Q: What does DFT (r2SCAN) give for InGa3PNAs2 in Pmm2 (1 + 1 superlattice)?
A: The average distance d_avg from N to the 4 nearest atoms is 2.131 Å.